DFT results

| crystal | symmetry | theory | density of states within about 0.4 eV of the Fermi level [states/eV per atom] |
|---|---|---|---|
| Nb6Mo5Co | C2/m | HSE06 hybrid DFT | 0.475 |